## Rh (Fm-3m), under a constant hydrostatic tension of 2 GPa, in tension along [111], other stresses relaxed, stress and strain counted from the hydrostatic state
RPBE results
remark: past the first instability in r2SCAN
true stress at 10% elongation: 26.8 GPa
true stress at 12.5% elongation: 29.6 GPa
true stress at 15% elongation: 31.3 GPa
true stress at 17.5% elongation: 32.3 GPa
true stress at 20% elongation: 32.6 GPa
true stress at 22.5% elongation: 32.4 GPa

## the Ni vacancy on Ni/Si-terminated MnP-type NiSi(010), ideal cut
GGA-PBEsol results
remark: not checked against measurements; its lowest form is Si vacancy plus Ni vacancy plus Si on Ni's site plus Ni adatom; a lower form of the defect may exist; this ideal face wouldn't be stable in equilibrium
effective formation energy at 300 °C relative to the stoichiometric bulk crystal: 0.35 eV

## Al-terminated L12 Al3Sc(100) under a thin melt-quenched TiN layer, layer of 43 atoms per nm², mean of 2 samples, 134 Å² surface cell
r²SCAN results
remark: a learned potential made the layer
mean Al-N bond length between added atoms and substrate: 1.97 Å
mean Al-Ti bond length between added atoms and substrate: 2.88 Å
mean Sc-N bond length between added atoms and substrate: 2.21 Å

## 2H-WS2 (P63/mmc), interstitial Al
HSE results
remark: a lower state may be missing; a charge may not be stable; this method missed its lab check
(2+/3+) defect level above the top of the valence band: 0.02 eV
(2+/3+) defect level below the bottom of the conduction band: 1.57 eV

## bare Ir(111) slab, surface Ir atom (bonded to 9 Ir, and to In of the adsorbate; level with the adsorbate-free surface's top heavy atom; one of 3 alike) beside the adsorbed product of the step InMe3 → InMe2* + Me*, coverage 0.98 per nm²
r²SCAN+rVV10 results
remark: the product may have lower forms
shortest Ir–Ir bond: 2.68 Å
maximum Ir–Ir bond length: 2.75 Å
distance from surface Ir to the bonded In atom of the adsorbate: 2.83 Å

## Al/F co-substituted tetragonal Hf0.5Zr0.5O2 of space group P42/nmc, with Al on 3.12% of cation sites and F on 1.56% of anion sites, stress-free, one quasi-random Zr16Hf15AlO63F cell
LDA results
remark: the same calculation in r2SCAN+rVV10 missed its lab check
energy above the polar orthorhombic phase (Pca2_1): 26.2 meV per formula unit

## gas-phase reaction ScBr3 + H2O → ScBr2(OH) + HBr
PBE0-D3(BJ) results
remark: not checked against measurements
ΔrH(298 K): 30.1 kJ/mol
ΔS(298 K, 1 bar) for the reaction: 14 J/(mol K)

## one Mg atom on freestanding graphene with a single C vacancy surrounded by 3 substitutional N atoms in place of its rim atoms
HSE06+rVV10 on r²SCAN+rVV10 geometries results
remark: not checked against measurements; leaving the opening costs more
E_b for penetration through the sheet, from the landing site: 2.02 eV

## the gas-phase reaction In(dmamp) → In + dmamp, dmamp: 1-dimethylamino-2-methyl-2-propoxo
CCSD(T)//PBE0-D3(BJ) results
remark: not checked against measurements; spin-orbit coupling is treated only roughly; the program warned about an electronic state
bond dissociation enthalpy at 298 K: 383.7 kJ/mol

## β-gallia, C_O center, on the O site with 3 Ga neighbours at a mean 1.87 Å, net spin 0 μB at charge 0 and 1 μB at charge -1
HSE results
remark: other motions may carry the capture; one vibration describes it poorly; the host also self-traps holes; from an extrapolated curve; such barriers missed their lab check, and real ones can be far lower
Marcus barrier height for hole trapping at the defect with charge -1: 0.25 eV

## amorphous InGaZnO4, O atom (neighbours Zn at 2.10 Å (which has 4 O), In at 2.11 Å (4 O), In at 2.28 Å (5 O), In at 2.42 Å (5 O); 2.45 Å from the defect) at an O vacancy (charge 0; the missing O was bonded to 3 In; nearest metals In at 1.7 Å, In at 1.8 Å, In at 2.1 Å, Zn at 3.1 Å and In at 3.2 Å)
r²SCAN results
remark: such values missed their lab check; a learned potential made the glass
¹⁷O QCC (C_Q): 4.61 MHz
η (EFG): 0.12

## β-silicon nitride, B_Si-Va_N pair, charge +1, spin 1/2, on the N site with 3 Si at a mean 1.73 Å, about Cs symmetry, nucleus: B with 3 N at 1.47 to 1.50 Å, part of the defect, 3.67 Å from the atom with the most spin
r²SCAN on HSE06 geometries results
remark: this charge is never the stable one
¹¹B quadrupolar coupling constant C_Q: 3.39 MHz
Voronoi spin population of the atom: 0.014 electrons

## gas-phase dissociative ionization e⁻ + Al(tBu)Cl2 → AlCl2 + tBu⁺ + 2 e⁻
PBE0-D3(BJ)//ωB97X-D3(BJ) results
remark: not checked against measurements
0 K thermochemical limit for the reaction: 9.55 eV

## breakdown of Co(C2H5)Cl already adsorbed on cobalt (0001) into CoCl* and C2H5*
harmonic transition-state theory on rev-vdW-DF2 results
remark: this method missed its lab check on barriers
200 °C forward rate constant, log10(k/s⁻¹): 7.5
300 °C forward rate constant, log10(k/s⁻¹): 8.5
400 °C forward rate constant, log10(k/s⁻¹): 9.1
300 °C reverse rate constant per site at unit coverages, log10(k/s⁻¹): 9.9

## the aqueous cleavage of the Si-H bond of Si(OH)-H on an edge of a ten-atom cage cut from silicon and capped with H, as on a (100) face (a cluster model of silicon) by HF, 3 further explicit waters, etchant at 1 mol/L, associative path
B3LYP-D4/C-PCM results
remark: this method missed its lab check
free energy rise between the two structures that determine the ωB97M-V barrier (25 °C): 80.5 kJ/mol

## oxygen vacancy near the interface of (0001)-oriented GaN with Al2SiO5, 0.8 Å into the amorphous Al2SiO5 from interface 1, the Ga face, (0001), of GaN against Al2SiO5, total charge +1, reaction: H in the O vacancy → the vacancy + H on a nearby anion
r²SCAN + transition-state theory with a kT/h prefactor results
remark: one path at one site in one model; not checked against measurements
base-10 logarithm of the zero-point-corrected forward rate in s⁻¹ at 125 °C: -17.9
base-10 logarithm of the zero-point-corrected forward rate in s⁻¹ at 400 °C: -5.1